Simulation summary

## tetragonal Co3GeAl2 [P4/mmm, tetragonal]
DFT-PBEsol results
density of states within about 0.2 eV of the Fermi level: 0.486 states/eV per atom
spin polarisation near the Fermi level: 39.73 %
largest spin moment on one atom: 0.545 μB

## cubic LiMoTiZr [F-43m, cubic]
HISS results
density of states within about 0.2 eV of the Fermi level: 0.578 states/eV per atom
mean Fermi velocity: 4.234 10⁵ m/s

## hexagonal SnAgNi2 [P6_3/mmc, hexagonal], in the unit cell of Ni2InSn
LAK results
density of states within about 0.2 eV of the Fermi level: 0.650 states/eV per atom

## tetragonal PdMoNb [P4/nmm, tetragonal], +1% isotropic strain within the (001) plane
TM results
density of states within about 0.2 eV of the Fermi level: 0.695 states/eV per atom
energy relative to the unstrained cell: 3.125 meV/atom
mean in-plane stress, positive in tension: 3.366 GPa

## Ga3AlP2Sb2 [P3m1]
DFT (LDA) results
density of states within about 0.2 eV of the Fermi level: 0.079 states/eV per atom

## orthorhombic CuZnAu4Cd2Ba2 [C222, orthorhombic]
OFR2 results
remark: doubtful
density of states within about 0.2 eV of the Fermi level: 0.377 states/eV per atom

## rhombohedral TaSrN2 [R-3m, rhombohedral]
DFT (LDA) results
density of states within about 0.2 eV of the Fermi level: 0.345 states/eV per atom
mean Fermi velocity: 5.760 10⁵ m/s
Drude plasma energy (mean over directions): 5.252 eV
Drude plasma energy (in the basal plane): 5.581 eV
Drude plasma energy (along c): 4.521 eV
resistivity times mean free path, ρλ (mean over directions): 11.70 10⁻¹⁶ Ω m²

## L12 Pd3Ti, +3% [111] uniaxial strain, lateral dimensions fixed
OFR2 results
remark: doubtful: the average over energy may be far from the value at the Fermi level itself, and can even change the other way
density of states within about 0.2 eV of the Fermi level: 0.537 states/eV per atom
mean Fermi velocity: 2.134 10⁵ m/s

## trigonal Zr2O [P-3m1, trigonal]
revTPSS results
density of states within about 0.2 eV of the Fermi level: 0.329 states/eV per atom
mean Fermi velocity: 4.919 10⁵ m/s

## LaPtZn [P-6m2]
LAK results
density of states within about 0.2 eV of the Fermi level: 0.653 states/eV per atom
mean Fermi velocity: 4.733 10⁵ m/s

## Al4Si [I4/m]
DFT-PBEsol results
density of states within about 0.2 eV of the Fermi level: 0.396 states/eV per atom
Drude plasma energy (mean over directions): 11.54 eV
Drude plasma energy (in the basal plane): 11.44 eV
Drude plasma energy (along c): 11.74 eV
resistivity times mean free path, ρλ (mean over directions): 5.243 10⁻¹⁶ Ω m²
resistivity times mean free path, ρλ (in the basal plane): 5.294 10⁻¹⁶ Ω m²

## RuIr7 [Fm-3m]
DFT (LDA) results
remark: doubtful
density of states within about 0.2 eV of the Fermi level: 0.947 states/eV per atom

## cubic GaCu2Ti [Fm-3m, cubic]
DFT (LDA) results
density of states within about 0.2 eV of the Fermi level: 0.403 states/eV per atom
mean Fermi velocity: 5.114 10⁵ m/s

## ScHfCu4 [P4/mmm], on the lattice of ScHfAu4
LDA+SOC results
density of states within about 0.2 eV of the Fermi level: 0.474 states/eV per atom

## tetragonal NiLaSb2 [P4/nmm, tetragonal], +1% isotropic strain within the (110) plane
DFT-PBEsol results
density of states within about 0.2 eV of the Fermi level: 0.671 states/eV per atom
energy relative to the unstrained cell: 1.887 meV/atom
mean in-plane stress, positive in tension: 1.249 GPa

## B11 TiAg [P4/nmm], +0.8% uniaxial strain along [110]
SCAN results
density of states within about 0.2 eV of the Fermi level: 0.383 states/eV per atom
mean Fermi velocity: 4.624 10⁵ m/s
energy relative to the unstrained cell: 0.317 meV/atom
uniaxial stress, positive in tension: 0.711 GPa

## trigonal VWS3Se [P3m1, trigonal]
HSE06+D3(BJ) results
density of states within about 0.2 eV of the Fermi level: 0.069 states/eV per atom
spin polarisation near the Fermi level: 19.54 %
largest spin moment on one atom: 1.054 μB

## tetragonal AlMn2Ge [I4mm, tetragonal], +2% [110] uniaxial strain, lateral dimensions fixed
r2SCAN+rVV10 results
remark: doubtful: the average over energy may be far from the value at the Fermi level itself, and can even change the other way
density of states within about 0.2 eV of the Fermi level: 0.600 states/eV per atom

## tetragonal MgRuSc2 [P4/mmm, tetragonal], at p = 1.5 GPa
AM05 results
density of states within about 0.2 eV of the Fermi level: 0.547 states/eV per atom
mean Fermi velocity: 3.294 10⁵ m/s

## 1T-MnSe2 [P-3m1]
BEEF-vdW results
remark: doubtful: it relaxed to a cell whose proportions differ from the given one's by over 8%
density of states within about 0.2 eV of the Fermi level: 0.385 states/eV per atom
mean Fermi velocity: 2.371 10⁵ m/s
spin polarisation near the Fermi level: -6.99 %
largest spin moment on one atom: 3.095 μB
measured: MnSe2 (pyrite, Pa-3): ordered moment = 5 μB (for Mn)

## omega-Zr [P6/mmm]
DFT (LDA) results
density of states within about 0.2 eV of the Fermi level: 0.982 states/eV per atom
mean Fermi velocity: 3.398 10⁵ m/s

## B2 CuPd
hybrid DFT (HSE06) results
density of states within about 0.2 eV of the Fermi level: 0.196 states/eV per atom
mean Fermi velocity: 10.38 10⁵ m/s

## tetragonal Zn2Ni3W [P4/mmm, tetragonal]
r2SCAN-L results
density of states within about 0.2 eV of the Fermi level: 0.543 states/eV per atom

## TaCuGe [P63/mmc]
hybrid DFT (HSE06) results
density of states within about 0.2 eV of the Fermi level: 0.527 states/eV per atom
elastic constant C11: 105.4 GPa
elastic constant C12: 290.2 GPa
elastic constant C13: 146.3 GPa
elastic constant C33: 258.6 GPa
elastic constant C44: 93.38 GPa